compound; symmetry; case; theory; remark; result
Al5PSb4; I-4; -1.2% biaxial strain in the (001) plane; DFT (r2SCAN); -; "lowest optical phonon frequency at Γ (imaginary shown as negative) 87.90 cm^-1; directionally averaged lattice thermal conductivity κL at 300 K 34.31 W/(m K); κL (⊥ c, 300 K) 33.90 W/(m K); c-axis lattice thermal conductivity at 300 K 35.14 W/(m K); κl,avg (300 K, no isotope scattering) 35.06 W/(m K)"
spinel MgV2O4; Fd-3m; -; DFT (r2SCAN); "not the ground state; doubtful: the result may have an error that comes from the set-up or the analysis"; lowest optical phonon frequency at Γ (imaginary shown as negative) -1188 cm^-1